Calculated properties

LiAsSe₂ [C2/m], starting from the P1̄ structure | DFT-PBEsol | shortest Li–X distance (X any atom): 2.705 Å
LiSbS₂ [I4₁/amd] | DFT (r2SCAN) (remark: doubtful) | shortest Li–X distance (X any atom): 2.706 Å